Calculated properties

[MACE-MPA-0 (machine-learned potential)] InAuCu2 in P4/mmm: volume = 16 Å³ per atom
[LDA] Zn4STe3 in P3m1: mean electron effective mass = 0.11 electron masses
[GGA-PBEsol] Nb3Ta4 in R-3m (remark: without LO-TO splitting): highest zone-center phonon frequency = 190 cm⁻¹
[PET-OMat-S (machine-learned potential)] Au2AgZn in P4/mmm: volume = 17 Å³ per atom
[PET-OMAD-S (machine-learned potential)] ZnS in P6_222 (remark: doubtful: it includes the strain energy of another functional's geometry): formation energy = -0.6 eV per atom [experiment: ZnS (sphalerite, F-43m): formation enthalpy = -202.9 kJ/mol, or -1.051 eV/atom (298 K)]
[MACE-MPA-0 (machine-learned potential)] AuNbZr2N in P4/mmm (remark: without LO-TO splitting): highest zone-center phonon frequency = 440 cm⁻¹
[HSE] Ga5InP5Sb in P3m1: formation energy = -0.4 eV per atom
[GGA-PBEsol] B6AsN5 in P31m: mean electron effective mass = 0.39 electron masses